Simulation summary

## ordered Ge0.5Si2.5N4 [I-4], neutral nitrogen vacancy (next to 3 Si), 28-atom cell
GW (G0W0 from r2SCAN) results
theoretical E_gap (HOMO-LUMO): 1.342 eV

## copper(II) titanate [P-1]
N12 results
theoretical E_gap (HOMO-LUMO): 0.334 eV

## Hg3Zn3SeTe5 [Pm], gallium at the mercury position (site 3 of 3), 1 in 6
PBEsol+D3(BJ) results
theoretical E_gap (HOMO-LUMO): 0.000 eV

## Sn5Ge5Si2 [P3m1]
DFT (PBEsol) results
theoretical E_gap (HOMO-LUMO): 0.000 eV